the reaction SiCl3OC(CH3)(CHC(CH3)(O))* → SiCl2OC(CH3)(CHC(CH3)(O))* + Cl* on Si-terminated IrSi(011) (axes b < a < c) / rev-vdW-DF2 / d<sub>TS</sub>(Si-Cl), breaking bond: 2.33 Å / imaginary frequency of the transition state (magnitude, rigid slab): 123 cm^-1 / net adsorbate charge at the transition state from Bader analysis: -1.65 e / ZPE(TS) − ZPE(reactant state): -0.02 eV
the reaction SiCl2N(CH3)2* → SiClN(CH3)2* + Cl* on Si-terminated hexagonal MoSi2(10-11) / rev-vdW-DF2 / d<sub>TS</sub>(Si-Cl), breaking bond: 2.69 Å / imaginary frequency of the transition state (magnitude, rigid slab): 117 cm^-1 / net adsorbate charge at the transition state from Bader analysis: -0.69 e / ZPE(TS) − ZPE(reactant state): -0.03 eV